First-principles data

According to r²SCAN+rVV10, the (11-20) surface of Mg2Cd2S3Te [R3m] (6.3 Å film) has a conduction band minimum below the vacuum level of 3.61 eV.
According to r2SCAN, the (100) surface plane of Sr2GdO4 [Pbam] (t_film = 9.2 Å) has a conduction band minimum below the vacuum level of 5.18 eV.
According to r2SCAN, the (10-10) surface plane of β-polonium (t_film = 8.2 Å) has a conduction band minimum below the vacuum level of 4.27 eV.
According to rev-vdW-DF2, an isolated sheet of Nb2Sn3S10 [C2/m] (2 layers thick) has a conduction band minimum below the vacuum level of 5.76 eV.
According to HISS, the (11-20) surface plane of Cd2Hg2SSe3 [P3m1] (t_film = 6.4 Å) has a conduction band minimum below the vacuum level of 3.95 eV.
At the HISS level, a sheet of GaGeSe [R-3m] (2 layers) shows a conduction band minimum below the vacuum level of 4.03 eV.
At the MS2 level, a (11-20)-oriented film of lithium bromide (thickness ~8 Å, F replacing the outermost Br atoms) shows a conduction band minimum below the vacuum level of 1.14 eV.
According to TASK, an isolated sheet of copper aluminum ditelluride [Pm] (3 layers thick) has a conduction band minimum below the vacuum level of 2.54 eV.
At the HSE06 level, N substituting for O in a sheet of TeO3 (1 in 24) shows a conduction band minimum below the vacuum level of 6.55 eV.
At the r²SCAN+D3(BJ) level, a sheet of Y2CI2 [R-3m] (1 layer) shows a conduction band minimum below the vacuum level of 4.49 eV.
At the MS-PBEl level, the (100) surface plane of BaSrCdAs2 [Cmc21] (t_film = 9.0 Å) shows a conduction band minimum below the vacuum level of 2.63 eV.
According to HISS+SOC, the (10-11) surface plane of SrOs2O6 [P-31m] (t_film = 10.2 Å) has a conduction band minimum below the vacuum level of 4.71 eV.